Q: What does HSE06-D3//r²SCAN+rVV10 give for CF$_2$ on a Si(100)-(2×1) slab whose dimer atoms each carry one Br (molecular adsorption, coverage 0.85 nm⁻²) (remark: not checked against measurements; at best metastable, as a reacted form is lower in r2SCAN+rVV10)?
A: The adsorption energy (negative if bound) is -0.12 eV.

Task: estimate the HSE06 ΔSCF on r²SCAN+rVV10 geometries result for an F atom (bonded to Mo; F-Mo 1.86 Å) of intact adsorbed MoF6 on hydroxylated β-Ga2O3(010), with 5.8 terminal OH and 5.8 bridging OH per nm² (coverage 0.73 per nm²) (remark: not checked against measurements; at best metastable, as a reacted form is lower; a bond of the surface opens; less sure, as electrons probably drifted into a level that the hole pulls down).
Answer: core-level F 1s binding-energy shift (relative to F bonded to Mo in gaseous MoF6) -3.00 eV

Task: estimate the r²SCAN+rVV10 result for near-interfacial V_O in an amorphous La$_2$O$_3$/SiO$_2$ bilayer, both layers amorphous (5.9 Å into the amorphous SiO2 from interface 1, total charge 0, reaction: Si-Si + H2 → Si-H + H-Si) (remark: one path at one site in one model; not checked against measurements).
Answer: forward barrier 1.96 eV, reverse barrier 2.61 eV and reaction energy (final less initial state) -0.66 eV

Task: estimate the HSE06-D3(BJ) on r²SCAN+rVV10 geometries result for one C atom on free-standing graphene with a Stone-Wales defect (remark: barely checked against measurements; bonds of the sheet break open; new bonds form within the sheet).
Answer: energy relative to an adatom on the pristine sheet (at its deepest site) -5.48 eV

Q: What does r²SCAN+rVV10//rev-vdW-DF2 give for the reaction Al(iPr-amd)(CH3)2* → Al(iPr-amd)(CH3)* + CH3* on Al-terminated Ni2Al3(10-11) (iPr-amd: N,N'-diisopropylacetamidinate) (remark: the same calculation in rev-vdW-DF2 missed its lab check; the barrier may be too low, as DFT didn't follow the whole path; the barrier may be far too high, as the path may not begin at the reactant's lowest pose)?
A: The activation barrier from the adsorbed reactant is 0.69 eV and the energy of the transition state relative to the gas-phase reactant is -1.17 eV.

Q: What does RPBE//rev-vdW-DF2 give for the surface step TiCl$_4$* + H* → TiCl$_3$* + HCl* on the Si/Ti-terminated (0001) face of Ti$_5$Si$_3$ (remark: this method puts whole depositions too far uphill; the program warned about an electronic state)?
A: The reaction energy (each species adsorbed separately) is 1.36 eV.

Task: estimate the r²SCAN+rVV10+SOC result for two adjacent substitutional O atoms on Te sites within the same Te layer of suspended single-layer 2H-MoTe$_2$ (remark: such values missed their lab check).
Answer: transition level above valence band (0/-1) 1.14 eV, transition level below conduction band (0/-1) -0.10 eV, transition level relative to the vacuum level (0/-1) -3.81 eV, transition level above valence band (-1/-2) 1.68 eV, transition level below conduction band (-1/-2) -0.65 eV and transition level relative to the vacuum level (-1/-2) -3.26 eV

Task: estimate the r²SCAN molecular dynamics result for a recoiling N atom in BN (hexagonal BN structure, bonded to 3 B, 192-atom cell at 0 K, at r2SCAN+rVV10's lattice, kicked about 3° off [11-20], 33° from pointing at a bonded neighbour, on a line that passes 0.1 Å from the N atom 2.5 Å ahead, one trajectory after a recoil of 32.6 eV).
Answer: distance of the struck atom from its site (at 2.66 fs) 0.54 Å, distance of the struck atom from its site (at 3.76 fs) 0.72 Å, distance of the struck atom from its site (at 5.64 fs) 0.98 Å, distance of the struck atom from its site (at 7.93 fs) 1.23 Å, distance of the struck atom from its site (at 11.66 fs) 1.53 Å and distance of the struck atom from its site (at 17.36 fs) 1.82 Å

Q: What does rev-vdW-DF2 on r²SCAN+rVV10 geometries give for one Br atom on free-standing graphene with a six-atom hole (one ring) (remark: barely checked against measurements; a lower site may be missing)?
A: The binding energy (at its deepest site, against the free atom, positive if bound) is 4.77 eV, the energy relative to ½ Br2 (at its deepest site) is -3.53 eV and the energy relative to an adatom on the pristine sheet (at its deepest site) is -3.91 eV.

Task: estimate the ωB97M-V/SMD//B3LYP-D4 result for Hf–O bond cleavage in Hf(OH)$_3$-OHf(OH)$_3$ (a cluster model of HfO$_2$) by OH⁻ in aqueous solution (microsolvated by 4 additional H2O, c(etchant) = 1 mol/L, bond hydrolysis) (remark: this method missed its lab check; includes the metal's uptake of water; the metal may hold too few waters; forms with a further bridge, which can be much lower, were left out).
Answer: electronic energy of the reactant complex relative to the separated reactants -236.4 kJ/mol, electronic energy of the transition state relative to the separated reactants (Hf-O breaks) -186.2 kJ/mol and electronic energy of the product complex relative to the separated reactants -209.4 kJ/mol

Q: What does r²SCAN ΔSCF give for a Cl dopant on a C site next to a Mg dopant on a Si site in 4H-carborundum (4H polytype, charge -1, on the C site with 4 Si at 1.88 to 1.90 Å and the Si site with 4 C at 1.88 to 1.89 Å, atom: Cl with 3 Si at 2.20 to 2.60 Å and 1 Mg at 2.30 Å, part of the defect) (remark: such values missed their lab check, which had only other elements)?
A: The core-level Cl 2p binding-energy shift (relative to Cl on C's site at charge +3) is -2.09 eV, the initial-state part of the Cl 2p shift (relative to Cl on C's site at charge +3) is -2.31 eV and the final-state (screening) part of the Cl 2p shift (relative to Cl on C's site at charge +3) is 0.22 eV.

Task: estimate the B3LYP-D4/C-PCM result for the second transition state in the aqueous cleavage of the Si-N bond of Si(NHSiH3)(NH2)2-NH2 (a cluster model of silicon nitride) by HO2⁻ (keeping its O-O bond) (3 further explicit waters, etchant at 1 mol/L, associative path; at this point: H transfer).
Answer: Si-N distance (bond to the leaving group) 1.900 Å and magnitude of the imaginary frequency 1051 cm-1

Q: What does DFT-HSE06 give for V_O with 2 H added near the interface of Al$_2$O$_3$ on As-terminated GaAs(001) (1.8 Å into the amorphous Al$_2$O$_3$ from interface 1, the upper (001) face of GaAs terminated in arsenic, against Al$_2$O$_3$) (remark: one site in one model; not checked against measurements)?
A: The passivation reaction energy (negative if exothermic) exchanging atoms with H2 molecules (Fermi level at mid-gap of GaAs) is -0.28 eV.

Task: estimate the rev-vdW-DF2 result for one tin atom adsorbed on a 1T-phase ZrS$_2$ monolayer (remark: the same calculation in r2SCAN+rVV10 missed its lab check on metal adatoms).
Answer: adsorption energy from the free atom (negative if bound) -2.770 eV

Q: What does PBEsol on HSE06 geometries give for a C dopant on an O site next to a Mg dopant on a Hf site in monoclinic hafnium(IV) oxide in P2$_1$/c, #14 (charge 0, spin 1, on the O site with 3 Hf at a mean 2.08 Å, about C1 symmetry, nucleus: O with 3 Hf at 2.13 to 2.18 Å and 1 Mg at 2.29 Å, 2.68 Å from the atom with the most spin) (remark: the ground state is unsure)?
A: The isotropic ¹⁷O hyperfine coupling a is -10.4 MHz, the axial ¹⁷O hyperfine coupling b (A∥ = a + 2b) is -2.72 MHz, the quadrupole coupling eQVzz/h of ¹⁷O is 0.85 MHz and the net spin on the atom (in its Voronoi cell) is 0.046 electrons.

Task: estimate the r²SCAN+rVV10 result for an unsupported ZnO(110) film (NaCl structure, Fm-3m, 10 cation layers) (2×2 surface unit cell, area 51 Å², H$_2$O adsorbed on both sides, 3 on each) (remark: not checked against measurements).
Answer: mean bond length of O bound to 4 cations (at the surface) 1.97 Å, mean Bader charge of O bound to 4 cations (at the surface) -1.27 e, mean bond length of OH bound to 2 cations (at the surface) 2.01 Å, mean Bader charge of OH bound to 2 cations (at the surface) -0.68 e, mean bond length of OH bound to 3 cations (at the surface) 2.06 Å and mean Bader charge of OH bound to 3 cations (at the surface) -0.66 e